Calculated properties

Q: What does WC give for MoPd (space group Pmma) (+4.5% biaxial strain in the (100) plane)?
A: The density of states within about 0.2 eV of the Fermi level is 0.905 states/eV per atom and the mean Fermi velocity is 3.232 10⁵ m/s.

Q: What does DFT-r2SCAN give for Pd5Ag2Se (space group I4mm) (on the lattice of Pd5Ag2Te)?
A: The density of states within about 0.2 eV of the Fermi level is 0.468 states/eV per atom, the shear modulus (Hill average) is 21.00 GPa, the Young's modulus (Hill average) is 59.18 GPa, the elastic constant C11 is 114.7 GPa, the elastic constant C12 is 106.0 GPa and the elastic constant C13 is 95.20 GPa.

Q: What does optB88-vdW give for RuNiCu (space group Imm2)?
A: The density of states within about 0.2 eV of the Fermi level is 1.574 states/eV per atom and the mean Fermi velocity is 1.981 10⁵ m/s.

Task: estimate the DFT (LDA) result for Hf2CoNi3Si4 (space group Cm).
Answer: density of states within about 0.2 eV of the Fermi level 0.689 states/eV per atom

Task: estimate the DFT-r2SCAN result for FeMn2Pt3 (space group P3m1) (remark: not the ground state).
Answer: density of states within about 0.2 eV of the Fermi level 0.588 states/eV per atom, spin polarisation near the Fermi level -34.46 % and largest spin moment on one atom 3.865 μB

Q: What does DFT-r2SCAN give for CrPt4RhP (space group P4/mmm)?
A: The density of states within about 0.2 eV of the Fermi level is 1.002 states/eV per atom, the spin polarisation near the Fermi level is 61.54 % and the largest spin moment on one atom is 3.181 μB.

Task: estimate the DFT (LDA) result for Ti2Sn (space group P63/mmc) (+2.4% biaxial strain in the (10-10) plane, other dimensions held).
Answer: density of states within about 0.2 eV of the Fermi level 0.653 states/eV per atom, energy relative to the unstrained cell 17.93 meV/atom and mean in-plane stress, positive in tension 6.427 GPa

Q: What does DFT-PBEsol give for TiNiCo2 (space group P4/mmm) (at 5 GPa)?
A: The density of states within about 0.2 eV of the Fermi level is 0.984 states/eV per atom, the mean Fermi velocity is 2.369 10⁵ m/s, the spin polarisation near the Fermi level is -40.77 %, the largest spin moment on one atom is 0.817 μB, the magnetocrystalline anisotropy (positive for an easy axis) is 0.019 meV/atom and the magnetocrystalline anisotropy per volume (positive for an easy axis) is 0.277 MJ/m³.

Q: What does vdW-DF-cx give for SnPd4In (space group Cmmm)?
A: The density of states within about 0.2 eV of the Fermi level is 0.396 states/eV per atom.

Task: estimate the DFT-r2SCAN result for SbGa3N2P2 (space group P3m1) (on the lattice of SbAl3N2P2).
Answer: density of states within about 0.2 eV of the Fermi level 0.180 states/eV per atom

Task: estimate the BLYP result for SrPdPO6 (space group P312) (remark: doubtful: the average over energy may be far from the value at the Fermi level itself, and can even change the other way).
Answer: density of states within about 0.2 eV of the Fermi level 0.640 states/eV per atom

Q: What does DFT (LDA) give for AuAlO2 (space group I-42d) (on the lattice of AgAlO2)?
A: The density of states within about 0.2 eV of the Fermi level is 0.405 states/eV per atom.

Q: What does DFT-r2SCAN give for Nb5Pb (space group Cmmm) (+1% biaxial strain in the (010) plane, other dimensions held)?
A: The density of states within about 0.2 eV of the Fermi level is 0.799 states/eV per atom, the energy relative to the unstrained cell is 4.240 meV/atom and the mean in-plane stress, positive in tension is 3.457 GPa.

Q: What does DFT-HSE06 give for Mg2Y3 (space group P4/mmm) (at 4.5 GPa)?
A: The density of states within about 0.2 eV of the Fermi level is 0.802 states/eV per atom.

Q: What does DFT-HSE06 give for IrCuC4 (space group Cmmm)?
A: The density of states within about 0.2 eV of the Fermi level is 0.306 states/eV per atom.

Q: What does DFT (LDA) give for Zr3ReAl3Si2 (space group P-62m) (+2% uniaxial strain along [0001])?
A: The density of states within about 0.2 eV of the Fermi level is 0.570 states/eV per atom.

Task: estimate the WC result for Pt2MnGa (space group Fm-3m) (on the lattice of Ni2MnGa).
Answer: density of states within about 0.2 eV of the Fermi level 0.579 states/eV per atom, mean Fermi velocity 4.703 10⁵ m/s, spin polarisation near the Fermi level -32.18 % and largest spin moment on one atom 3.170 μB

Q: What does r²SCAN+D3(BJ) give for A7 phosphorus?
A: The density of states within about 0.2 eV of the Fermi level is 0.150 states/eV per atom and the mean Fermi velocity is 6.320 10⁵ m/s.

Task: estimate the r²SCAN+rVV10 result for MoRu5Si4 (space group P4/mmm) (remark: doubtful).
Answer: density of states within about 0.2 eV of the Fermi level 0.230 states/eV per atom

Q: What does DFT-r2SCAN give for Ti4AlC2O (space group P-6m2) (on the lattice of Ti4GaC2O)?
A: The density of states within about 0.2 eV of the Fermi level is 0.360 states/eV per atom, the shear modulus (Hill average) is 143.7 GPa, the Young's modulus (Hill average) is 344.3 GPa, the elastic constant C11 is 394.1 GPa, the elastic constant C12 is 84.73 GPa and the elastic constant C13 is 92.99 GPa.

Q: What does optB88-vdW give for RbInTe (space group Cmcm) (on the lattice of KInTe)?
A: The density of states within about 0.2 eV of the Fermi level is 0.077 states/eV per atom.

Task: estimate the DFT-r2SCAN result for Pd5Cu3 (space group I4mm).
Answer: density of states within about 0.2 eV of the Fermi level 0.867 states/eV per atom, shear modulus (Hill average) 55.18 GPa, Young's modulus (Hill average) 149.9 GPa, elastic constant C11 219.4 GPa, elastic constant C12 158.6 GPa and elastic constant C13 156.3 GPa

Task: estimate the PBEsol+SOC result for Sc6SnGeN (space group F-43m).
Answer: density of states within about 0.2 eV of the Fermi level 1.007 states/eV per atom

Task: estimate the r²SCAN+D3(BJ) result for Nb5Te2 (space group I4/mmm) (+1% biaxial strain in the (001) plane).
Answer: density of states within about 0.2 eV of the Fermi level 0.795 states/eV per atom and mean in-plane stress, positive in tension 2.543 GPa